First-principles data

r2SCAN predicts that the (310) surface of RbPt₄Si₄ (space group I4/m) has a WF of 3.70 eV. r2SCAN gives the (310) surface of Pr2MgSi2 (space group P4/mbm) a WF of 3.36 eV. r2SCAN gives the (112) surface of CaSi₂ (space group I4₁/amd) a WF of 3.96 eV. r2SCAN gives the (112̄1) surface of ThRu₃B₂ (space group P6/mmm) a WF of 3.76 eV. r2SCAN predicts that the (112̄1) surface of hexagonal TaSi₂ has a WF of 4.40 eV. Experiment gives TaSi2 (P6222) a work function of 4.71 eV (298 K). r2SCAN gives the (010) surface of Nb₄V₂Si₅ (space group Ibam) a WF of 4.29 eV. r2SCAN predicts that the (100) surface of TaPt₃ (space group Pmmn) has a WF of 5.08 eV. r2SCAN+D4 predicts that the (201̄) surface of Ta₃Te₄S₂ (space group C2/m) has a WF of 4.72 eV. r2SCAN gives the (112̄3) surface of AlB2-type CrB₂ (space group P6/mmm) a WF of 4.74 eV. In experiments on CrB2 (P6/mmm), the work function is 3.18 eV (extrapolated to 0 K from linear high-temperature dependence). r2SCAN predicts that the (011) surface of K₂MnO₄ (space group Pnma) has a WF of 3.75 eV. r2SCAN gives the (01-15) surface of Li3Al2 (space group R-3m) a WF of 3.83 eV. r2SCAN+rVV10 gives the (310) surface of Zr3Si (space group P42/n) a WF of 3.48 eV. r2SCAN gives the (031) surface of Ti₄Mo₂Si₅ (space group Ibam) a WF of 4.00 eV. r2SCAN gives the (213̄0) surface of D019 Fe₃Ga a WF of 4.32 eV. r2SCAN predicts that the (112̄0) surface of Ti₃Mn₂Rh (space group P3̄m1) has a WF of 4.43 eV. r2SCAN predicts that the (001) surface of FeGaAl (space group Pmmm) has a WF of 4.53 eV. r2SCAN predicts that the (112) surface of Ta₅GaSn₂ (space group I4/mcm) has a WF of 4.03 eV. r2SCAN predicts that the (011) surface of YPdAu (space group Cmcm) has a WF of 3.62 eV. r2SCAN gives the (101) surface of CaAu₂Si (space group Pnma) a WF of 2.99 eV. r2SCAN predicts that the (211) surface of Mg8Sn (space group I4/mmm) has a WF of 3.68 eV. r2SCAN gives the (0001) surface of hcp Hf (space group P63/mmc) a WF of 4.46 eV. Experimentally, Hf (P63/mmc) has a work function of 3.9 eV (commercially pure, 0.2-3% Zr). r2SCAN predicts that the (101̄6) surface of Sc₄SbS₃ (space group P6₃/mmc) has a WF of 3.56 eV. r2SCAN predicts that the (21̄0) surface of Cu₁₃Si₂ (space group P1̄) has a WF of 4.90 eV. r2SCAN gives the (061) surface of LaMnSi₂ (space group Cmcm) a WF of 3.56 eV.